First-principles data

a collision-limit estimate on PBE0-D3(BJ) with Lindemann falloff predicts that the gas-phase reaction SiF3I → SiF3 + I (remark: not checked against measurements) has a log10(k_max / s⁻¹) at 300 °C in 100 Pa N2, with k_max an upper bound on the rate constant of -14.0.
r²SCAN+rVV10 predicts that the reaction O-H* + O-HfI3* → (O)2HfI2* + HI (later ligand exchange; following O-H* + HfI4 → O-HfI3* + HI; the grafted Hf is bonded to two O and one OH of the surface) on hydroxylated monoclinic HfO2(-111), with 2.3 terminal OH and 2.3 bridging OH per nm² (1.31 nm² cell) (remark: not checked against measurements) has a ΔE to the non-interacting products (reaction energy) of 1.94 eV, an E_rxn to the isolated products, best site sampled of 1.83 eV, a ΔE_r to the adsorbed product state, prior to desorption of 1.09 eV and an E_des (product) of 0.85 eV.
hybrid DFT (HSE06) predicts that N on O's site in a stack of amorphous HfO2 between Pt(111) electrodes (0.9 Å from the electrode's outer plane at interface 1, at a site bonded to 2 Hf + 1 Pt, 9.9×10¹³ per cm²) (remark: one site in one model; the defect moves or rebonds away from this site; run without spin) has an electron transfer to the electrode from the defect (QTAIM/Bader), number of electrons of -0.05 and a charge state of the N atom by Bader charge partitioning of -0.91 e.
HSE06 ΔSCF on r²SCAN geometries predicts that the (V(N)–O(N)) defect complex in N2OSi2 (space group No. 36) (charge 0, atom: Si with 1 O at 1.66 Å, 1 N at 1.80 Å and 2 Si at 2.30 to 2.47 Å, 1.1 Å from the defect) (remark: such values missed their lab check; the frozen core may make Si's shifts 10 to 20% too large) has a change in silicon 2p binding energy from its perfect-crystal value of -0.87 eV.
RPBE//rev-vdW-DF2 gives detachment of CO from surface-bound Ir(CO), with both CO and Ir staying adsorbed, on Ir(111) an activation energy from the adsorbed reactant of 0.73 eV.
RPBE//rev-vdW-DF2 predicts that an adlayer of NH2 on Al/Rh-terminated RhAl(110) (1.01 nm² cell) (remark: not checked against measurements; the surface itself rearranges) has an average formation energy per adsorbed species at 11.9 per square nanometre, relative to NH3 and H2 in the gas phase of 0.58 eV and an average formation energy per adsorbed species at 13.8 per square nanometre, relative to NH3 and H2 in the gas phase of 0.68 eV.
r²SCAN ΔSCF on r²SCAN+rVV10 geometries predicts that an N atom (in C6H19AlN3; bonded to 2 C and Al; accepting an H bond from O) of reacted Al(NMe2)3 (turned into C6H19AlN3 (with H from the slab, on O)) on α-cristobalite SiO2(101) slab with single (Q3) silanols at a coverage of 4.9 nm⁻² (coverage 0.61 per nm²) (remark: its lab check passed, but had no case like this; other products may be lower) has a N 1s core-electron binding energy (CEBE) from the adsorbate-free substrate's vacuum level on a scale anchored to one measured line of 403.88 eV.
DD-RSH-CAM gives the point defect Sn(S) in rhombohedral MoS2 (on the 3a site with 3 Mo neighbours at a mean 2.40 Å) a lowest stable charge state q of -2 e.
ωB97X-D3(BJ) gives gaseous Ni(PF3)2⁻ (doublet, anion of: bis(trifluorophosphine)nickel) a distance between the central Ni atom and a coordinating P atom of 2.008 Å and a P–Ni–P angle of 122 deg.
rev-vdW-DF2 predicts that the band of the wag of H bonded to B and Si (mixed with the motion of the slab's own bonds; twist of BH2 bonded to two Si; one mode per cell) at the reacting site after the step B2H6(g) → BH3* + BH3(g) (at the two atoms of one dimer (bare Si and bare Si)) on otherwise H-covered Si(001)-2×1 (2.4 nm² cell) (remark: the product may have lower forms; less sure, as it couples to atoms that were held) has a ν̃_harm of 454 1/cm.
LAK + Boltzmann transport with a constant relaxation time gives L1₁-ordered CuPt (r2SCAN structure) (remark: the same calculation in r2SCAN missed its lab check on Hall coefficients for a constant mean free path; the mean Hall coefficient's sign depends on the scattering that is assumed; so anisotropic that a polycrystal's value can lie far from the mean) an initial slope dρ_H/dB of the ordinary Hall resistivity for B ∥ a at 295 K (negative if electron-like) of 0.003 ×10⁻¹⁰ m³/C, an ordinary weak-field Hall coefficient at 295 K with the field along the c axis (negative for electron-like carriers) of 1.38 ×10⁻¹⁰ m³/C and an ordinary Hall effect (OHE) coefficient averaged over orientations at 295 K (weak field, negative for electrons) of 0.463 ×10⁻¹⁰ m³/C.
transition-state theory on optB88-vdW//r²SCAN+rVV10 predicts that the reaction O-H* + Zr(NMe2)4 → O-Zr(NMe2)3* + HNMe2 (Zr(NMe2)4 = tetrakis(dimethylamido)zirconium) on hydroxylated monoclinic ZrO2 (-111) surface with a bridging OH density of 4.5 nm⁻² (1.33 nm² cell, gas at 10 Pa) (remark: r2SCAN+rVV10 missed its lab check on sticking probabilities; a lower path may exist; includes a rearrangement of the surface) has a base-10 logarithm of the per-site net rate in s⁻¹ at 150 °C, assuming no competing reactions of 4.2, a base-10 logarithm of the per-site net rate in s⁻¹ at 250 °C, assuming no competing reactions of 4.1, a base-10 logarithm of the per-site net rate in s⁻¹ at 350 °C, assuming no competing reactions of 4.1 and a base-10 logarithm of the per-site net rate in s⁻¹ at 450 °C, assuming no competing reactions of 4.1.
r²SCAN with HSE06 band edges gives W on Si's site in 3C-SiC (space group F-43m) (in the growth that favours it most, with chemical potentials relative to the elements of -0.34 eV for W and -0.59 eV for Si) (remark: not checked against measurements) a defect formation energy at the valence band maximum (q = +2) of 1.12 eV, a defect formation energy at the valence band maximum (q = +1) of 2.40 eV, a defect formation energy at the valence band maximum (q = 0) of 4.28 eV and a formation energy ΔE_f with the Fermi level at the center of the bandgap of 3.35 eV.
PBEsol ΔSCF on r²SCAN+rVV10 geometries gives a surface N atom (bonded to 3 Si; 3.7 Å below the adsorbate-free surface's top heavy atom) beside intact adsorbed Ti(NMe2)4 on a-Si3N4 surface at coverages of 4.3 nm⁻² for NH2 and 4.3 nm⁻² for NH (coverage 0.86 per nm²) (remark: its lab check passed, but had no case like this; one small patch, and a learned potential made the glass; the surface is metastable, as it has a lower form; partly dissociated, with a bond stretched by over 18%; a bond of the surface opens) a N 1s core-electron binding energy (CEBE) from the adsorbate-free substrate's vacuum level on a scale anchored to one measured line of 401.32 eV and a ΔE_B(N 1s) relative to the substrate line of 0.16 eV.
r²SCAN-D4/SMD//B3LYP-D4 predicts that the aqueous oxidation of the Si-Si bond of SiH(OH)-SiH2 in the ring SiH(OH)(SiH2)3 (a cluster model of amorphous silicon) by HO2⁻ (3 further explicit waters, etchant at 1 mol/L, multistep oxidation) (remark: this method missed its lab check) has an activation free energy at 25 °C (largest rise from the reactants or any earlier minimum) of 26.7 kJ mol⁻¹ and a log10 of the per-bond transition state theory rate in s⁻¹ at 25 °C in 1 M etchant of 8.1.
r²SCAN + T-matrix and Boltzmann transport predicts that the point defect Cu(Ga) in hexagonal GaN (charge -1, 1 unpaired electron, no free-carrier scattering, averaged over directions) (remark: this method missed its lab check on dopants that give free carriers; the defect's scattering is probably a little low; leaves out scattering by the defect's spin or reorientation; rough, as it's largely extrapolated to long waves) has a κ_L at room temperature with 1 × 10²¹ defects/cm³ of 19.5 W/m·K.
RPBE//rev-vdW-DF2 predicts that MoI2 adsorbed on Si-terminated Mo5Si3(110) (remark: the same calculation in rev-vdW-DF2 missed its lab check) has a ΔE_f (vs. Mo(s), HI(g), H2(g)) of -2.49 eV.
DFT-PBEsol gives polar Pca2₁ Hf0.5Zr0.5O2 containing Be on 9.38% of cation sites together with compensating O-site vacancies on 4.69% of O sites (stress-free, one quasi-random Zr15Hf14Be3O61 cell, single domain, axis 1 the long one and 3 along the polarization as counted from fluorite) (remark: not checked against measurements) an elastic stiffness coefficient c11 (Voigt notation) of 325 GPa, an elastic stiffness coefficient c22 (Voigt notation) of 323 GPa, an elastic stiffness coefficient c33 (Voigt notation) of 335 GPa, an elastic stiffness coefficient c23 (Voigt notation) of 118 GPa, an elastic stiffness coefficient c13 (Voigt notation) of 116 GPa and an elastic stiffness coefficient c12 (Voigt notation) of 133 GPa.
DFT (r2SCAN) gives interfacial Mo in the Cu(111)/Si3N4(0001) coincidence interface (beta polymorph of Si3N4) (most stable site, one solute atom per 0.50 nm², matched at 9:1 surface cells, rotated by 0°, Si3N4 strained by -0.3% and -0.3%) (remark: an idealized interface, with no sites tried inside the Si3N4) a d_min(Mo-N) at the Mo solute of 2.01 Å, a d_min(Mo-Cu) at the Mo solute of 2.49 Å, a d_min(Mo-Si) at the Mo solute of 2.57 Å, a Bader charge of solute Mo of 0.76 e, a Hirshfeld-projected local moment on the Mo impurity atom of 0.98 Bohr magnetons and a volume of the Voronoi polyhedron around the Mo solute of 12.9 Å³.
r²SCAN+rVV10 gives Al-substituted rutile TiO2 (16-f.u. supercell, 2 Al_Ti, 1 oxygen vacancy) (lowest arrangement found, (110) film clamped to the lattice of MoO2, space group C2, the ideal rutile cell's axes a ≤ b) (remark: not checked against measurements; the rutile cell can't hold a distortion that may lower it; for one orientation of the dopants) a unit cell parameter a of 4.748 Å, a unit-cell edge length b of 4.748 Å, a c of 2.781 Å, a volume per formula unit of 31.33 Å³ and a greatest deviation of any interaxial angle from 90° of 1.3 deg.
r²SCAN-D4/SMD//B3LYP-D4 predicts that the aqueous cleavage of the Sn-O bond of Sn(OH)3-OSn(OH)3 (a cluster model of SnO2) by water (3 further explicit waters, in pure water, hydrolysis) (remark: this method missed its lab check; the change with temperature is unreliable; the metal has fewer neighbors than in many solids, so may react far more easily than its film; the metal may hold too few waters; ωB97M-V's barriers on metals are below measured ones; forms with a further bridge, which can be much lower, were left out) has a log10 of the per-bond transition state theory rate in s⁻¹ at 80 °C in pure H2O of 6.2 and a log10 of the per-bond transition state theory rate in s⁻¹ at 160 °C in pure H2O of 7.3.
DFT (r2SCAN) predicts that a self-supporting film (orientation (100), thickness 0.64 nm) of NTi (space group No. 225) (3 atomic layers) has a relaxed interlayer distance between layers 1 and 2 from the top of 2.090 Å and a relaxed interlayer distance between layers 2 and 3 from the top of 2.090 Å.
HSE06-D3(BJ)//r²SCAN+rVV10 gives the etch step (*Ge)(*GeH)(*Si)Si(OH) + HF(g) + HF(g) → (*GeH)(*Si)SiF(OH) + *GeH + HF(g) (HF breaking the Si-Ge back bond, with a second HF as the proton's relay) on OH/H-terminated Si0.5Ge0.5(100) (OH on Si and H on Ge in each dimer, alternating sides of the row) (at the Si that starts bonded to O at 1.66, Si at 2.36, Ge at 2.39 and Ge at 2.47 Å, whose 2.39 Å bond breaks, 1.22 nm² cell) (remark: not checked against measurements; one random arrangement of the alloy) a co-adsorption energy of the two reactant molecules (negative if bound) of -1.32 eV, a ΣE(isolated products) − ΣE(isolated reactants) of -0.43 eV, an E(separated products) − E(separated reactants) at the best site found of -0.57 eV, a final-state energy relative to the separated reactants (products still adsorbed) of -0.92 eV and an energy required to desorb the volatile reaction product of 0.48 eV.
r²SCAN ΔSCF on r²SCAN+rVV10 geometries gives a surface Si atom (bonded to 4 Ni, and to O of the adsorbate; level with the adsorbate-free surface's top heavy atom) beside reacted N2O (split into N2 (on Ni) and O (on Si)) on pristine NiSi(010) in the Pnma setting with b as the smallest lattice parameter (coverage 0.89 per nm²) (remark: its lab check passed, but had no case like this; the thin slab distorts; the surface is metastable, as it has a lower form; other products may be lower) a Si 2p3/2 binding energy (referenced to the Fermi level, calibrated to one measured line) of 99.93 eV, a ΔE_B(Si 2p3/2) relative to the substrate line of 0.36 eV, an initial-state contribution to the substrate-referenced silicon 2p3/2 binding-energy shift of 0.34 eV and a ΔBE_final(Si 2p3/2) vs. substrate peak of 0.02 eV.